crystal; case; method; remark; s-like net spin within the atom's PAW radius [electrons]; on-site p spin magnetisation within the PAW radius [electrons]; d spin density integrated over the atom's PAW sphere [electrons]
amorphous InGaZnO4; "In atom (neighbours O at 2.05, 2.08, 2.13, 2.15 and 2.20 Å; nearest metal Zn at 2.98 Å; 3.14 Å from the defect) at an O vacancy holding one H (charge 0; as H on metal; the missing O was bonded to 1 In, 1 Ga and 2 Zn; nearest metals Zn at 2.0 Å, Zn at 2.0 Å, Ga at 2.5 Å, In at 2.6 Å and Ga at 3.3 Å)"; HSE06 on r2SCAN geometries; "a learned potential made the glass; this form is never the stable one in HSE06"; 0.002; 0.002; 0.001